Bi2Se in #141, ε = +1.5% along [001], all other strain components zero / DFT (PBEsol) / computed energy gap: 0.00 eV
Sn2Ge7C3 in #156 / r²SCAN+rVV10 (remark: doubtful: it includes the strain energy of another functional's geometry) / ΔHf: 0.65 eV per atom
antiperovskite Cr3GaN / PET-OMat-S (machine-learned potential) / longitudinal sound velocity vl (polycrystalline): 6.559 km s⁻¹ / shear sound speed (polycrystalline): 3.396 km s⁻¹ / Debye temperature from elastic constants: 505.7 K
MnZn2Te3 in #8, ε = +1.6% along [100], all other strain components zero / DFT (PBE) / net magnetic moment μ: 0.00 μ_B/atom